CsCaH2F (space group P4/mmm)
functional: r²SCAN+D3(BJ)-ATM
formation energy: -1.62 eV atom⁻¹

Mn2PtGe (space group P4/mmm)
functional: r²SCAN
formation energy: -0.38 eV atom⁻¹

Sr2ZrSnO6 (space group C2/m)
functional: GGA-PBEsol
formation energy: -2.86 eV atom⁻¹

HfZrGeN (space group P-6m2)
functional: HSE
remark: doubtful: it includes the strain energy of another functional's geometry
formation energy: -1.20 eV atom⁻¹

Cu2ZnIn2Se5 (space group Cm)
functional: optB86b-vdW
remark: doubtful: it includes the strain energy of another functional's geometry
formation energy: -0.44 eV atom⁻¹

Sr4ZnTl (space group P4/mmm)
functional: GGA-PBEsol
formation energy: -0.22 eV atom⁻¹

CuScTe2 (space group R3m)
functional: LDA
remark: doubtful: it includes the strain energy of another functional's geometry
formation energy: -0.51 eV atom⁻¹

CdHgSeTe (space group Pm)
functional: N12
formation energy: -0.30 eV atom⁻¹

TiCu2Co2 (space group I4/mmm)
functional: r²SCAN
formation energy: 0.03 eV atom⁻¹

BaFeTeO6 (space group P312)
functional: r²SCAN
formation energy: -1.78 eV atom⁻¹

RbAgF2 (space group R-3m)
functional: r²SCAN
formation energy: -1.95 eV atom⁻¹

LaAgO (space group P4/nmm)
functional: r²SCAN
formation energy: -2.12 eV atom⁻¹

Au2InPd2Sb (space group P-4m2)
functional: r²SCAN
formation energy: -0.19 eV atom⁻¹

Mg2AgAlTe4 (space group I-42m)
functional: PET-OMAD-S (machine-learned potential)
formation energy: -0.55 eV atom⁻¹

LiAgPbSnS2Se2 (space group P1)
functional: TPSS
formation energy: -0.55 eV atom⁻¹

IrSnSe4 (space group C2/m)
functional: vdW-DF-cx
formation energy: -0.30 eV atom⁻¹